Simulation summary

HISS run on Cu4Mn3Ge2(10-10) surface (P-62m, No. 189), 6.0 Å film finished: calculated bandgap = 0.00 eV
DFT-HSE06 run on In5PtCa (P4/mmm, No. 123), Zn replacing Pt (ZnPt), 1 in 4 finished: electronic DOS in a window of about ±0.4 eV centered on the Fermi energy = 0.339 states/eV per atom
PBEsol+DMFT run on WMoAs2Br2 (P3m1) finished: max. long-lived d moment (PM state) = 0.017 Bohr magnetons, max. d-shell μ_inst = 1.716 Bohr magnetons
DFT-r2SCAN run on Mg5Al9 (R-3m), neutral Al-on-Mg antisite (16-fold site), 56-atom cell, Mg-rich finished: formation enthalpy = 0.47 eV